amorphous Si₃N₄ surface with 4.3 NH₂ nm⁻² and 4.3 NH nm⁻², reaction [C5H7O2]* + Ru(dmpd)2 → dmpd* + [C5H7O2]Ru(dmpd) (Ru(dmpd)2 = bis(2,4-dimethylpentadienyl)ruthenium) at a full inhibitor layer of acetylacetone (enol) (bound by Hacac + NH2* → C5H7O2* + NH3; 3.4 per nm²), 1.16 nm² cell, gas at 10 Pa by transition-state theory on optB88-vdW//r2SCAN+rVV10 (remark: not checked against measurements; from a constrained structure, not a true saddle; its edge-sharing tetrahedra may be unusually reactive; one patch of a glass that a learned potential made; the slab has a lower form; with estimated vibrations) => Arrhenius activation energy of the surface reaction starting from the adsorbed state at 250 °C 7.75 eV, lg(k/s⁻¹) for the reaction starting from the adsorbed state, 250 °C -61.7, log10 of the reactive sticking coefficient at 250 °C -73.0
N overlayer of adatoms on Si-terminated NiSi₂(111), 1.15 nm² cell by RPBE//rev-vdW-DF2 (remark: not checked against measurements; the surface itself rearranges; at best metastable in rev-vdW-DF2; lies above a mixture of thinner and denser layers in rev-vdW-DF2; may be far too high, as forms that rebuild the surface were set aside) => mean energy of formation per adsorbate from N₂(g) at 5.2 per nm² 0.55 eV
α-cristobalite SiO2(101) with 4.9 single silanols per nm², S atom (in C2H7HfO2S; bonded to H and Hf; accepting an H bond from O) of the adsorbed product of the step O-Hf(OMe)3* + H2S → O-Hf(OMe)2(SH)* + MeOH (earlier: Hf(OMe)4 monomer binds at O-H and loses OMe as MeOH), coverage 0.61 per nm² by HSE06 ΔSCF on r2SCAN+rVV10 geometries (remark: its lab check passed, but had no case like this; the product may have lower forms) => S 2p3/2 binding energy (referenced to the vacuum level of the adsorbate-free surface, calibrated to one measured line) 168.04 eV
gas-phase proton-transfer reaction Zn(C₂H₅)₂ + HCl → Zn(C₂H₅)Cl + C₂H₆ by ωB97M-V//ωB97X-D3(BJ) => enthalpy change from reactants to products at 298 K -170.9 kJ mol⁻¹, free enthalpy of reaction Δ_rG at 100 °C and 1 bar -170.0 kJ mol⁻¹, free enthalpy of reaction Δ_rG at 200 °C and 1 bar -169.9 kJ mol⁻¹, free enthalpy of reaction Δ_rG at 300 °C and 1 bar -169.7 kJ mol⁻¹, free enthalpy of reaction Δ_rG at 400 °C and 1 bar -169.3 kJ mol⁻¹
melt-quenched amorphous InGaZnO₄ (quench rate 270 K/ps), O atom (bonded to 3 In and 1 Ga; 2.93 Å from the defect) at an O vacancy holding one H (charge -1; as H on metal; the missing O was bonded to 2 In and 1 Ga; nearest metals Zn at 1.7 Å, In at 2.0 Å, In at 2.5 Å, Zn at 3.0 Å and Ga at 3.5 Å) by r²SCAN (remark: not checked against measurements; a learned potential made the glass; it may ionize in a larger cell; metals trap two of the electrons, and in HSE06 such forms are almost never as stable as charge +1; without the cell's charged background, about 0.2 eV higher per unit of positive charge; with the core hole its sign may differ) => O 1s binding energy shift without final-state effects, relative to the O average in the defect-free film 0.22 eV, initial-state contribution to the O 1s binding energy shift, referenced to the same atom with no defect present -0.16 eV
splitting of surface-bound Si₂H₆ into 2 surface-bound SiH₃ fragments on rhodium(111) with a pre-existing chlorine coverage of 6.0 atoms per nm², 1.01 nm² cell by RPBE//rev-vdW-DF2 (remark: the path may rise further; only an estimate, as no saddle converged; further bonds break past the saddle; the top lies below the separated reactants or products) => E_TS relative to the gas-phase reactant 0.22 eV
interstitial-type H defect near the interface of a monoclinic HfO₂(001) layer on non-crystalline SiO₂, 0.5 Å into the amorphous SiO2 from interface 2, bonded to 1 O at charge +1, bonded to 2 Hf at charge -1 by TASK (remark: one site in one model; shallow levels aren't counted) => stable charge q for E_F at the VBM of monoclinic HfO₂ 1 e, stable charge with the Fermi level at the CBM of monoclinic HfO₂ -1 e
fluorinated monoclinic ZrO2(-111), with 18.0 F per nm², reaction Zr* + 4 F* + 4 C2H6(g) → Zr vacancy + Zr(C2H5)4(g) + 4 HF(g) at a top Zr atom (originally bonded to already come out onto the surface, 6.4 Å from its site, and has 6 F), in a rebuilt form of the surface, 1.33 nm² cell by rev-vdW-DF2//r2SCAN+rVV10 (remark: r2SCAN+rVV10 missed its lab check on which materials etch; the surface has many rebuilt forms, and lower ones may exist; the surface is metastable, as it has a lower form) => ΔE_overall per atom removed 12.10 eV
gaseous Zr(OMe)2, name: dimethoxozirconium by ωB97X-D3(BJ) (remark: a ground state's spin is unsure) => Zr(center)–O(ligand) distance 1.904 Å, angle O-Zr-O 129 deg
the aqueous cleavage of the Si-H bond of SiH(SiH3)2-H (a cluster model of silicon) by water (helped by NH3), 3 further explicit waters, etchant at 1 mol/L, associative path by DLPNO-CCSD(T)/CBS//B3LYP-D4 plus ωB97M-V/SMD solvation (remark: this method missed its lab check; the change with temperature is unreliable) => log10 of the pseudo-first-order Eyring rate constant per bond in s⁻¹ at 80 °C and 1 mol/L etchant -4.3
W adatom on Si/W-terminated W5Si3-type W5Si3(101), ideal cut by RPBE (remark: the same calculation in r2SCAN missed its lab check on pure metals' adatoms; its lowest form is W on Si's site plus Si adatom; a lower path may exist; uses lower magnetic states in which it wasn't relaxed; another, rearranged cut of this plane is lower; this ideal face wouldn't be stable in equilibrium; the path runs obliquely to this direction) => barrier height for migration along the [1̄1̄1] direction 1.91 eV, diffusion activation energy Q = E_f + E_m along [1̄1̄1], stoichiometric crystal at 300 °C 2.65 eV, migration barrier along [1̄1̄1] relative to the lowest metastable state on the path 1.84 eV, E_TS − E(unreconstructed defect) for migration along [1̄1̄1] 1.84 eV, activation energy for migration across [1̄1̄1] 1.92 eV, Arrhenius activation energy for diffusion (formation + migration) at right angles to [1̄1̄1], stoichiometric material at 300 °C 2.66 eV
amorphous indium gallium oxide with an atomic In:Ga ratio of 1:1, O atom (neighbours In at 2.11 Å (which has 5 O), In at 2.14 Å (6 O), In at 2.19 Å (5 O), In at 2.55 Å (5 O); 3.18 Å from the defect) at an O vacancy holding one H (charge +1; as H on metal; the missing O was bonded to 3 In; nearest metals In at 2.0 Å, In at 2.2 Å, In at 2.5 Å, Ga at 3.4 Å and In at 3.4 Å) by r²SCAN (remark: such values missed their lab check; a learned potential made the glass; the sign means little, as η is near 1) => electric quadrupole coupling constant C_Q of the O-17 nucleus -2.76 MHz, EFG tensor asymmetry 0.85
Al₃Nb (I4/mmm), Nb(Al), the 4d Al site, D022 structure by r2SCAN + dilute-defect thermodynamics (remark: not checked against measurements) => E_f,eff (low T, stoichiometric composition) 2.46 eV
Cu(CO) + CO dissociation channel of the isolated Cu(CO)₂ molecule by r2SCAN-D4//ωB97X-D3(BJ) (remark: not checked against measurements) => bond dissociation energy D_0 1.59 eV
amorphous In-Ga-Zn oxide (In:Ga:Zn = 1:2:1), In atom (bonded to 6 O at 2.11 to 2.41 Å), defect-free, quenched sample 4 by LAK on r2SCAN geometries (remark: such values missed their lab check, which had only other elements; a learned potential made the glass) => quadrupole coupling constant C_Q of ¹¹⁵In 131 MHz
gas-phase protolytic ligand exchange between AlF₃ and (CH₃)₂NNH₂ forming Al(CH₃N(CH₃)NH)F₂ and HF by r2SCAN-D4//ωB97X-D3(BJ) => enthalpy change from reactants to products at 298 K 54.3 kJ mol⁻¹